Computed values

According to vdW-DF-cx, Sr substituting for Ba (5-fold site) in Ba5Al5Pb (space group P-6m2) (1 in 15) has a DOS near E_F (about ±0.4 eV) of 0.430 states/eV per atom.
According to PBE, a neutral interstitial H atom in β-zirconium monosilicide (space group Cmcm, orthorhombic) (24-site supercell) (remark: doubtful: the average over energy may be far from the value at the Fermi level itself, and can even change the other way) has a DOS near E_F (about ±0.4 eV) of 0.340 states/eV per atom.
According to TPSS, Ti8CN7 (space group Cmmm, orthorhombic) has a DOS near E_F (about ±0.4 eV) of 0.392 states/eV per atom.
According to PBE, a Sn-for-Al substitution in Zr4CdAlC2 (space group P-6m2, hexagonal) (biaxial ε_∥ = -0.75% on (0001), doping level 1/4) has a DOS near E_F (about ±0.4 eV) of 0.516 states/eV per atom.
At the BLYP level, Ta2W4CN5 (space group Cm, monoclinic) shows a DOS near E_F (about ±0.4 eV) of 0.406 states/eV per atom.
At the rev-vdW-DF2 level, ZrPtS2Se2 (space group P3m1, trigonal) shows a DOS near E_F (about ±0.4 eV) of 0.141 states/eV per atom.
According to PBE, LiCo3Fe3Si3Ge (space group R3m, rhombohedral) has a DOS near E_F (about ±0.4 eV) of 0.763 states/eV per atom, a spin polarisation in the vicinity of the Fermi level of -44.32 %, a largest local spin magnetic moment μ_spin of 1.773 μB and an energy of mixing ΔE_mix (reference states: LiCo3Fe3Ge4 and LiCo3Fe3Si4, both in space group R3m) of 3.502 meV atom⁻¹.
At the PBE+D3(BJ) level, a Ta-for-Nb substitution in NbWS4 (space group P-6m2, hexagonal) (11.1% Ta doping) shows a DOS near E_F (about ±0.4 eV) of 0.348 states/eV per atom.